Simulation summary

CNH2* dissociation to CNH* + H* on the (110) face of Al-terminated D0₂₃ (ZrAl3-type) ZrAl3 by rev-vdW-DF2 -> nitrogen-hydrogen distance in the activated complex (bond being broken) 1.61 Å, imaginary frequency of the transition state (magnitude, rigid slab) 888 cm⁻¹, Q_ads^TS (Bader, net) -2.19 e, ZPVE correction to the forward barrier height -0.23 eV
HfSi(210) surface reaction SiBr3I* → SiBr2I* + Br* (Si-terminated slab, cell edges b < c < a) by optB88-vdW//rev-vdW-DF2 (remark: the same calculation in rev-vdW-DF2 missed its lab check; an adsorbate has partly split; a pose with a barely broken bond is lower; a lower path, on which other bonds change too, may exist; the barrier may be too low, as DFT didn't follow the whole path; it probably has a faster way to split) -> E_TS − E_IS, with the adsorbed reactant as initial state 0.25 eV
InSb:Sn (F-43m, N_Sn = 4.5×10²⁰ cm⁻³, 3.12% of In sites), periodically arranged neutral impurities, cell dimensions from r2SCAN+rVV10 for the undoped crystal, no spin-orbit interaction by HSE06 on r2SCAN geometries (remark: this method missed its lab check; the sampled k-points may miss some valleys) -> m*_opt (electrons) 0.165 m0, unscreened plasma frequency 1.94 eV
entrance-channel complex of the gas-phase TaBr5 + CH3SH → Ta(CH3S)Br4 + HBr protolysis, spin multiplicity 1 by r2SCAN-D4//ωB97X-D3(BJ) (remark: not checked against measurements) -> H_rel (298 K, separated reactants as zero) -67.9 kJ/mol
amorphous In-Ga-Zn-O (In:Ga:Zn = 2:3:1), O atom (bonded to 1 In and 2 Ga; 3.07 Å from the defect) at an O vacancy with one H 3.9 Å away (charge -1; as H on metal; the missing O was bonded to 1 In, 2 Ga and 1 Zn; the metals nearest to the vacant site are Zn at 1.5 Å, Ga at 1.8 Å, Ga at 2.1 Å, Zn at 2.6 Å and In at 3.6 Å) by r2SCAN meta-GGA (remark: such values missed their lab check; a learned potential made the glass; metals trap two of the electrons, and in HSE06 such forms are almost never as stable as charge +1) -> ¹⁷O NMR quadrupolar coupling parameter C_Q 5.33 MHz, η (EFG) 0.82
clean Ru(0001), band of the skeletal bend at W bonded to five F and three Ru (mixed with the Ru-F stretch of F bonded to Ru and W; the higher in wavenumber of 2 such; one mode per cell) at the reacting site before the step WF5* → WF4* + F* (earlier: WF6 dissociates at its bond to F), 1.0 nm² supercell by r2SCAN+rVV10 -> relative weight of the specified vibration in the band 46 %
bare (1-102) surface of α-Al2O3, ordered monolayer of the carboxylic acid C19H38O2 (R-COOH → RCOO* + H*, R = octadecyl, H* on a surface anion), 2.74 molecules per square nanometre, with 2 in the computational cell by rev-vdW-DF2 (remark: this kind of calculation missed its lab check; such changes were mostly too negative) -> ΔΦ (vacuum level shift, no band bending) -1.07 eV
a-GaZnO (Ga:Zn = 5:1), Ga atom (bonded to 4 O; to 5 O without the defect; 2.42 Å from the defect) at an O vacancy (charge +2; the missing O was bonded to 2 Ga and 2 Zn; nearest metals Ga at 2.2 Å, Ga at 2.4 Å, Zn at 2.5 Å, Zn at 2.8 Å and Ga at 3.4 Å) by r2SCAN meta-GGA (remark: not checked against measurements; a learned potential made the glass; without the cell's charged background, about 0.2 eV higher per unit of positive charge; with the core hole its sign may differ) -> Ga 1s BE shift (initial state only) vs. mean Ga BE of the defect-free film -0.05 eV, initial-state Ga 1s core-level binding energy shift relative to the same atom in the defect-free structure 0.36 eV
hydroxylated m-HfO2(-111), 2.3 terminal OH nm⁻² and 2.3 bridging OH nm⁻², ordered monolayer of the silanetriol C4H12O3Si (O-H* + R-Si(OH)3 → O-Si(OH)2R* + H2O, R = butyl), 2.29 molecules per square nanometre, with 1 in the computational cell by r2SCAN+rVV10 on rev-vdW-DF2 geometries (remark: this kind of calculation missed its lab check; such changes were mostly too negative; the silanes aren't cross-linked; protons moved, so the layer isn't quite the equation's product; includes a rearrangement of the surface) -> ΔΦ (vacuum level shift, no band bending) -1.28 eV
(101) surface of α-cristobalite SiO2 with OCH3 at a coverage of 4.9 nm⁻², C atom (in C6H6N; bonded to 2 C and N) of reacted aniline (split into C7H9N (with CH3 from the slab, with no bond to the surface) and H (on O)), coverage 0.61 × 10¹⁴ cm⁻² by HSE06 ΔSCF on r2SCAN+rVV10 geometries (remark: its lab check passed, but had no case like this; other products may be lower) -> C 1s binding energy (referenced to the vacuum level of the adsorbate-free surface, calibrated to one measured line) 290.40 eV
bimolecular gas-phase insertion step SiHCl + WO2Cl2 → WO2(SiHCl2)Cl by ωB97X-D3(BJ) -> W···Cl separation in the product after cleavage of this bond 3.66 Å, MBO(W···Cl) for the cleaved bond in the product 0.05, newly formed W–Si bond distance in the product 2.54 Å, BO_Mayer(W–Si) of the new bond in the product 0.86, newly formed Si–Cl bond distance in the product 2.04 Å, BO_Mayer(Si–Cl) of the new bond in the product 1.17
amorphous In-Ga-Zn oxide (In:Ga:Zn = 1:4:1), O atom (bonded to 1 In and 2 Ga; 3.38 Å from the defect) at an O vacancy (charge 0; the missing O was bonded to 2 Ga and 1 Zn; nearest metals Ga at 1.6 Å, Zn at 1.7 Å, Ga at 2.2 Å, Ga at 2.6 Å and In at 3.3 Å) by HSE06 on r2SCAN geometries (remark: such values missed their lab check; a learned potential made the glass) -> ¹⁷O NMR quadrupolar coupling parameter C_Q 5.20 MHz
a-InGaO (In:Ga = 2:1), O atom (bonded to 1 In and 2 Ga; 3.86 Å from the defect) at interstitial H (charge -1; as H on metal; nearest metals In at 1.8 Å, In at 1.8 Å, Ga at 3.0 Å, Ga at 3.1 Å and In at 3.3 Å) by r2SCAN meta-GGA (remark: such values missed their lab check; a learned potential made the glass; usually not the lowest form at this charge) -> ¹⁷O NMR quadrupolar coupling parameter C_Q 3.07 MHz, η (EFG) 0.84
monoclinic Ga2O3, complex formed by a F substitutional on O and a Fe substitutional on Ga (F_O–Fe_Ga), q = +1, S = 5/2, O site (3 Ga neighbors, d_avg = 1.91 Å) and Ga site (6 O neighbors, d_avg = 2.00 Å), point group ~C1 by HSE06 hybrid DFT -> total spin-up minus spin-down population of the F atoms 0.04 electrons, total spin-up minus spin-down population of the Fe atoms 4.31 electrons, total spin-up minus spin-down population of the Ga atoms 0.03 electrons, total spin-up minus spin-down population of the O atoms 0.62 electrons
an interstitial O2 molecule in amorphous In-Ga-Zn oxide (In:Ga:Zn = 1:2:1) by HISS (remark: a learned potential made the glass; not checked against measurements; it may sooner change its charge at most sites; a lower hop is often missed; one hop doesn't show how mobile it is; the sites that gave a value needn't be typical) -> spread (1σ) over sites adjacent to voids in the lowest barrier for an elementary O2 diffusion step at charge 0 1.12 eV
bare TiO2(110) in the rutile structure, ordered monolayer of the carboxylic acid C11H5F17O2 (R-COOH → RCOO* + H*, R = 1H,1H,2H,2H-perfluorodecyl, H* on a surface anion), 3.49 molecules per square nanometre, with 2 in the computational cell by rev-vdW-DF2 (remark: not checked against measurements; sensitive to the slab's thickness; protons moved, so the layer isn't quite the equation's product) -> energy change per molecule on reaction of the gas with the uncoated surface (negative if energy is released) -2.20 eV, area-normalized reaction energy with respect to the uncoated substrate and the vapor (negative values favorable) -7.7 eV/nm²